Calculated properties

intermediate of the gas-phase oxidative addition Ru(acac)2(CO) + SiH4 → RuH(SiH3)(acac)2(CO), singlet, with both the old and the new bonds; acac: acetylacetonate; ωB97X-D3(BJ); entropy at 298 K and 1 bar relative to the separated reactants -144.5 J/(mol K); total Hirshfeld charge on the first reactant's atoms 0.01 e
clean Si(001)-(2×1), reaction GeH3C4H9(g) → GeH2C4H9* + H* (dissociative adsorption) at the two atoms of one dimer (bare Si and bare Si), lateral cell area of 2.36 nm²; rev-vdW-DF2//r2SCAN+rVV10 (remark: r2SCAN+rVV10 missed its lab check on barriers); activation barrier (from the adsorbed state) 0.33 eV; transition-state energy (relative to the separated reactants) -0.48 eV; reverse barrier 2.01 eV
MoSi2 [I4/mmm, #139], vacancy-assisted Ge migration, occupying the Si lattice site, associated with a missing Si atom; DFT (r2SCAN); Bader charge of Ge (in the lowest state) -0.24 e; magnetic moment of Ge (in the lowest state) 0.0 μB; relaxation volume (in the lowest state) -0.3 Å³; shortest Ge-Mo distance (in the lowest state) 2.60 Å; shortest Ge-Si distance (in the lowest state) 2.71 Å
Σ11 (332) STGB with a [1-10] tilt axis in fcc Al; RPBE (remark: not checked against measurements); work of separation 1.22 J/m²
clean m-ZrO2(-111), surface O atom (bonded to 2 Zr, and to Hf of the adsorbate; level with the adsorbate-free surface's top heavy atom) beside the adsorbed product of the step Hf(NEtMe)4 → Hf(NEtMe)3* + NEtMe*, adsorbed at an areal density of 0.75/nm²; HSE06 ΔSCF on r2SCAN+rVV10 geometries (remark: its lab check passed, but had no case like this; the product may have lower forms); core-level O 1s binding energy (from the vacuum level of the adsorbate-free surface, calibrated to one measured line) 534.84 eV; core-level O 1s binding-energy shift (relative to the substrate's own line) -0.34 eV
clean m-HfO2(-111), O atom (bonded to N, and to Hf of the surface) of intact adsorbed N2O, adsorbed at an areal density of 0.76/nm²; PBEsol ΔSCF on r2SCAN+rVV10 geometries (remark: its lab check passed, but had no case like this; less sure, as electrons probably drifted into a level that the hole pulls down); core-level O 1s binding energy (from the vacuum level of the adsorbate-free surface, calibrated to one measured line) 541.05 eV; core-level O 1s binding-energy shift (relative to the substrate's own line) 5.39 eV
gas-phase reaction B(CH2SiMe3)Cl2 → BCl2 + CH2SiMe3; CCSD(T)//PBE0-D3(BJ) (remark: not checked against measurements); bond dissociation enthalpy at 298 K 449.5 kJ/mol
Ag0.75Mg0.25 (fcc, random solid solution); DFT (r2SCAN); mean Bader charge of Mg 1.52 e; mean Bader charge of Ag -0.51 e